DFT results

Task: estimate the r2SCAN + spin-orbit coupling result for holes in Ca2CuZn2P3 (space group P63/mmc) (remark: The undoped crystal's own electrons and holes change the coefficient by 10 μV/K or more up to 10¹⁹ per cm³ at 600 K and up to 10¹⁹ at 900 K, and the second set's often at heavier doping and lower temperature too. Those values hang on the gap, and on giving electrons and holes the same relaxation time. r2SCAN usually makes a gap too narrow. HSE06 gives these bands a gap of 0.88 eV).
Answer: highest power factor over relaxation time (300 K) 8.1 ×10¹⁰ W/(m K² s), highest power factor over relaxation time (600 K) 19 ×10¹⁰ W/(m K² s) and highest power factor over relaxation time (900 K) 28 ×10¹⁰ W/(m K² s)

Task: estimate the r2SCAN + spin-orbit coupling result for CB electrons in Y2Cu2O2SeS (space group P4mm).
Answer: highest power factor over relaxation time (300 K) 2.8 ×10¹⁰ W/(m K² s)

Task: estimate the r2SCAN + spin-orbit coupling result for CB electrons in 27R-silicon carbide.
Answer: highest power factor over relaxation time (300 K) 8.1 ×10¹⁰ W/(m K² s), highest power factor over relaxation time (600 K) 18 ×10¹⁰ W/(m K² s) and highest power factor over relaxation time (900 K) 39 ×10¹⁰ W/(m K² s)

Q: What does r2SCAN + spin-orbit coupling give for hole carriers in Al2Ge2O7 (space group C2/c) (remark: The holes are so heavy that they may hop rather than move in bands, which the calculation assumes)?
A: The highest power factor over relaxation time (300 K) is 11 ×10¹⁰ W/(m K² s), the highest power factor over relaxation time (600 K) is 16 ×10¹⁰ W/(m K² s) and the highest power factor over relaxation time (900 K) is 17 ×10¹⁰ W/(m K² s).

Q: What does HSE06 + spin-orbit coupling give for hole carriers in protactinium pentachloride (space group C2/c)?
A: The highest power factor over relaxation time (300 K) is 6.0 ×10¹⁰ W/(m K² s), the highest power factor over relaxation time (600 K) is 9.5 ×10¹⁰ W/(m K² s) and the highest power factor over relaxation time (900 K) is 12 ×10¹⁰ W/(m K² s).

Q: What does HSE06 + spin-orbit coupling give for CB electrons in iron trialuminide (space group P42/mnm)?
A: The highest power factor over relaxation time (with a coefficient of at least 100 microvolt per K, 300 K) is 6.9 ×10¹⁰ W/(m K² s).

Task: estimate the r2SCAN + spin-orbit coupling result for hole carriers in ordered W0.25Mo0.75Te0.5Se1.5 (space group P3m1) (remark: The undoped crystal's own electrons and holes change the coefficient by 10 μV/K or more up to 10¹⁸ per cm³ at 600 K and up to 10²⁰ at 900 K, and the second set's often at heavier doping and lower temperature too. Those values, of which some even have their sign reversed, hang on the gap, and on giving electrons and holes the same relaxation time. r2SCAN usually makes a gap too narrow. HSE06 gives these bands a gap of 0.83 eV).
Answer: highest power factor over relaxation time (300 K) 8.5 ×10¹⁰ W/(m K² s), highest power factor over relaxation time (600 K) 13 ×10¹⁰ W/(m K² s) and highest power factor over relaxation time (900 K) 17 ×10¹⁰ W/(m K² s)

Q: What does HSE06 + spin-orbit coupling give for hole carriers in Cu2ZrSeS2 (space group C2/m)?
A: The highest power factor over relaxation time (with a coefficient of at least 100 microvolt per K, 600 K) is 25 ×10¹⁰ W/(m K² s).

Q: What does HSE06 + spin-orbit coupling give for electrons in Ge3As2Se6 (space group R-3m)?
A: The highest power factor over relaxation time (300 K) is 14 ×10¹⁰ W/(m K² s), the highest power factor over relaxation time (600 K) is 43 ×10¹⁰ W/(m K² s) and the highest power factor over relaxation time (900 K) is 75 ×10¹⁰ W/(m K² s).

Q: What does HSE06 + spin-orbit coupling give for electrons in TiSnF6 (space group C2/c) (remark: The electrons are so heavy that they may hop rather than move in bands, which the calculation assumes)?
A: The highest power factor over relaxation time (900 K) is 4.8 ×10¹⁰ W/(m K² s).

Q: What does HSE06 + spin-orbit coupling give for CB electrons in silver copper sulfide (space group Cmcm)?
A: The highest power factor over relaxation time (300 K) is 24 ×10¹⁰ W/(m K² s).

Q: What does HSE06 + spin-orbit coupling give for electrons in ZnBeTe2 (space group I-42d)?
A: The highest power factor over relaxation time (300 K) is 13 ×10¹⁰ W/(m K² s), the highest power factor over relaxation time (600 K) is 52 ×10¹⁰ W/(m K² s) and the highest power factor over relaxation time (900 K) is 100 ×10¹⁰ W/(m K² s).